First-principles data

Within rMS-RPBEl, AgPd2Zn [Fm-3m] (initialized in the I4/mmm phase) is found to have a volume of 15.0 Å3/atom. Ba3Se4Zn [R-3c] (uniaxially strained by -0.8% along [0001]) was studied in PBEsol, where its volume equals 31.4 Å3/atom. MoRh8 [I4/mmm] (under biaxial strain of -2% in the (001) plane) was studied in MS-B86bl, where its density of states within about 0.2 eV of the Fermi energy equals 0.940 states/eV per atom. Within PBEsol, Mn4Co3Pt [P4/mmm] is found to have an E_form of -0.03 eV atom⁻¹. Si2Sn3 [R-3m] (under biaxial strain of +2% in the (0001) plane) was studied in vdW-DF3-opt1, where its density of states within about 0.2 eV of the Fermi energy equals 0.048 states/eV per atom, its strain energy equals 7.637 meV/atom and its average in-plane stress (tensile positive) equals 2.149 GPa. Y4SnSiS2 [I-4m2] was studied in MS-PBEl, where its density of states within about 0.2 eV of the Fermi energy equals 0.187 states/eV per atom. 4H-GeC [P63mc] (-4.5% uniaxial strain along [0001], other dimensions held) was studied in r²SCAN+D3(BJ)-ATM (remark: without LO-TO splitting), where its highest phonon wavenumber at q = 0 (without LO–TO splitting) equals 862 cm-1. Within r2SCAN, CoTiO3 [Pnma] is found to have a total magnetic moment per atom of 0.60 μ_B/atom.